Simulation summary

[DFT (PBE)] CoNiAsP in P3m1, (3+3) SL: formation enthalpy = -0.34 eV per atom
[DFT (PBEsol)] Mg2CdAs2 in P-4m2: formation enthalpy = -0.36 eV per atom
[PBE+D3(BJ)] HgMgSeTe in Pmm2 (remark: doubtful: it includes the strain energy of another functional's geometry): formation enthalpy = -0.51 eV per atom
[DFT (PBE)] AuCuPd in P2/c, (2+2) SL (remark: doubtful: it includes the strain energy of another functional's geometry): formation enthalpy = -0.03 eV per atom